Computed values

We ran PBE0@PBE on the (11-20) surface of NaSnP [P63mc] (7.9 Å film) and found that its electron affinity χ is 2.13 eV.

We ran DFT (LDA) on the (11-20) surface of MgCdTe2 [R3m] (4.6 Å film) and found that its electron affinity χ is 3.48 eV.

Measurements on GeTe (R3m) find an electron affinity of 4.2 eV (2e+20 carriers per cm³, from Al-Al2O3-GeTe junction, tunnelling). When the (11-20) surface of alpha-GeTe (t_film = 8.4 Å) is calculated with HSE06@PBE, the electron affinity χ is 3.92 eV.

We ran DFT (LDA) on a (110) surface slab of GaN (approximately 8 Å thick, with Al on the outermost Ga sites) and found that its electron affinity χ is 3.93 eV.

We ran DFT-PBE on the (11-20) surface of 3R-AgRhO2 (t_film = 6.2 Å) and found that its electron affinity χ is 4.34 eV.

We ran HSE06@PBE on a 2D sheet of InGaSSe [R3m] (1-layer) (remark: doubtful) and found that its electron affinity χ is 4.16 eV.

We ran DFT-PBE on the (11-20) surface of CuPt-ordered GaAlAs2 [R3m] (12.1 Å film) and found that its electron affinity χ is 4.20 eV.

When a 2D sheet of BiSbTe3 [R3m] (3 ML) is calculated with PBE+D3(BJ) (remark: doubtful), the electron affinity χ is 4.45 eV.

When the (11-20) surface of InGaZnO4 [R3m] (t_film = 8.2 Å) is calculated with DFT-PBEsol, the electron affinity χ is 4.63 eV.

In experiments on Al2O3 (phase not stated), the electron affinity is 1.35 eV. We ran DFT (r2SCAN) on the (100) surface of theta-Al2O3 (t_film = 17.4 Å) and found that its electron affinity χ is 1.89 eV.

When a 2D sheet of CdI2 [R3m] (3 ML) is calculated with r²SCAN+rVV10, the electron affinity χ is 3.89 eV.

We ran HSE06@PBE on the (11-20) surface of NaBiSSe [R3m] (t_film = 6.2 Å) and found that its electron affinity χ is 3.79 eV.

Experiment gives CdTe (cubic, F-43m) an electron affinity of 4.28 eV. We ran DFT (LDA) on the (110) surface of cubic CdTe (t_film = 7.0 Å) and found that its electron affinity χ is 3.79 eV.

When the (10-10) surface of Pb4S3Se [R-3m] (t_film = 6.2 Å) is calculated with SCAN, the electron affinity χ is 4.33 eV.

When a (100) surface slab of LaZnSbO (thickness t ≈ 8 Å (ordered-cell indices), Bi substitution at the outermost Sb sites) is calculated with r²SCAN+D3(BJ), the electron affinity χ is 2.42 eV.

When the (001) surface of pyrite-type HAlO2 (t_film = 9.5 Å) is calculated with DFT-PBE, the electron affinity χ is 2.65 eV.

When the (11-20) surface of InGaAs2 [R3m] (t_film = 10.6 Å) is calculated with DFT-PBE, the electron affinity χ is 4.18 eV.

When Sb2Se3 (Pnma) is measured, the electron affinity is 4.15 eV. We ran hybrid DFT (HSE06) on a 2D sheet of rhombohedral Sb2Se3 [R-3m] (1-layer) and found that its electron affinity χ is 4.75 eV.

We ran PBE+D3(BJ) on a sheet of Tl2O [R-3m] (4 layers) and found that its electron affinity χ is 3.77 eV.

When the (010) surface of GeSiO4 [Cmmm] (t_film = 6.1 Å) is calculated with DFT-PBEsol, the electron affinity χ is 5.50 eV.

We ran hybrid DFT (HSE06) on the (11-20) surface of TiSiC2 [P3m1] (4.9 Å film) and found that its electron affinity χ is 3.41 eV.

Experiment gives SrO (Fm-3m) an electron affinity of 1 eV. When the (001) surface of rock-salt SrO [Fm-3m] (15.6 Å film) is calculated with LAK, the electron affinity χ is 1.10 eV.

We ran DFT-PBE on the (11-20) surface of InAlSe3 [R3c] (t_film = 13.3 Å) and found that its electron affinity χ is 5.00 eV.

When the (110) surface of ScGaAlN3 [I4mm] (t_film = 6.5 Å) is calculated with DFT-PBE, the electron affinity χ is 2.62 eV.